Computed values

At the DD-RSH-CAM with spin-orbit coupling level, CdGeTe2 (No. 156) shows a theoretical bandgap energy of 1.34 eV.
At the r²SCAN+rVV10 level, ScSbTe3 (R3m) (temperature: 300) shows a r2SCAN-BTE phonon thermal conductivity at 300 K, maximised over all directions of 3.58 W/mK, a mean κ_lat at 300 K with no phonon–isotope scattering (r2SCAN phonon BTE) of 2.83 W/mK, a proportion of heat-carrying phonon scattering due to four-phonon interactions in an r2SCAN BTE calculation at 300 K of 7.9 %, a phonon mean free path at which the normalized cumulative κ_L reaches 0.5 (BTE with r2SCAN, T = 300 K) of 28.9 nm, a r2SCAN phonon thermal conductivity in the a direction at 300 K from Boltzmann transport theory of 3.58 W/mK and a lattice contribution to the thermal conductivity along b at 300 K (Boltzmann transport, r2SCAN meta-GGA) of 3.58 W/mK.
At the r2SCAN level, ScSe2 (Pnnm) shows a net magnetization of 0.00 μ_B/atom.
According to r²SCAN+rVV10, YAgTe2 (P-421m) (temperature: 300) has a r2SCAN BTE lattice thermal conductivity along c at 300 K of 1.14 W/mK.
At the r2SCAN level, the (0 0 1) facet of calcium vanadium oxide Ca2V2O7 (No. 2) shows a surface formation energy of 0.56 J/m^2.
According to r2SCAN, the lithium beryllium aluminum sulfide LiBe2AlS4 (No. 82) has an E_f of -1.31 eV atom⁻¹.
According to r²SCAN+D4, the aluminum carbide Al2C (No. 166) has a net magnetization of 0.00 μ_B/atom.
At the r2SCAN level, YTa3O9 (P21/m) shows a r2SCAN phonon thermal conductivity in the a direction at 300 K from Boltzmann transport theory of 4.58 W/mK, a lattice contribution to the thermal conductivity along b at 300 K (Boltzmann transport, r2SCAN meta-GGA) of 8.20 W/mK, a r2SCAN BTE lattice thermal conductivity along c at 300 K of 4.84 W/mK, a phonon mean free path at which the normalized cumulative κ_L reaches 0.5 (BTE with r2SCAN, T = 300 K) of 20.8 nm, a mean κ_lat at 300 K with no phonon–isotope scattering (r2SCAN phonon BTE) of 5.87 W/mK and a proportion of heat-carrying phonon scattering due to four-phonon interactions in an r2SCAN BTE calculation at 300 K of 6.1 %.
According to PBEsol, the Li-Dy-Rh-Pt compound Li2DyRhPt2 (No. 164) (remark: 4f moments left out) has a net magnetization of 0.00 μ_B/atom.
According to r2SCAN, the protactinium ruthenium germanide PaRuGe (No. 62) has a majority-minus-minority spin polarisation of the current of 0.00 %, a lowest intraband plasma frequency over all polarization directions of 1.63 eV, a maximum plasma frequency over all directions of 1.77 eV, a ρλ product of 34.9 10⁻¹⁶ Ω m², a best-axis resistivity scaling figure of merit ρ_0 × λ of 32.9 10⁻¹⁶ Ω m² and a resistivity times electron mean free path along the axis where the product is largest of 37.5 10⁻¹⁶ Ω m².
At the PBEsol level, the Sm-Au-Bi compound SmAuBi2 (No. 129) (remark: 4f moments left out) shows a net magnetization of 0.00 μ_B/atom.
At the PBEsol level, the zirconium molybdenum carbide ZrMoC2 (No. 166) shows a shear elastic modulus of 199 GPa and a modulus of elasticity in tension of 489 GPa.
According to r2SCAN, the (01-13) facet of lithium antimonide Li8Sb (No. 164) has a work function of 3.11 eV.
According to r²SCAN+U, the strontium rhodium molybdenum oxide Sr2RhMoO6 (No. 87) (remark: the magnetic order is undecided) has a net magnetization of 0.10 μ_B/atom.
At the r²SCAN+rVV10 level, F3O3PbRe (No. 146) shows a highest Γ-point phonon frequency without LO–TO splitting of 998 1/cm, a wavenumber of the most intense Raman band in the 120–400 cm⁻¹ region of 396 1/cm, a Raman efficiency of the most intense line between 120 and 400 cm⁻¹ of 160.6 10⁻⁹ per cm and steradian, an area of the most intense Raman band in the 120–400 cm⁻¹ range as a percentage of the full-spectrum area of 19 % and a Raman efficiency summed over all non-longitudinal modes between 120 and 400 cm⁻¹ of 273.5 10⁻⁹ per cm and steradian.
According to Boltzmann equation in r²SCAN+U, with Cs's mass set to 23, langbeinite-type Cs2Mo3Ni2O12 (temperature: 300, mass of: Cs, mass: 23.0) has a mean relative phonon linewidth at 300 K (BTE, r2SCAN+U, one element's mass changed) of 4.79 %, a relative coherence contribution to the lattice thermal conductivity at 300 K (BTE, r2SCAN+U, mass of one element modified) of 55.60 %, a four-phonon scattering fraction for heat-carrying phonons at 300 K (BTE, r2SCAN+U, one element's mass changed) of 23.3 % and a phonon mean free path at 50% cumulative lattice thermal conductivity at 300 K (BTE, r2SCAN+U, one element's mass changed) of 22.9 nm.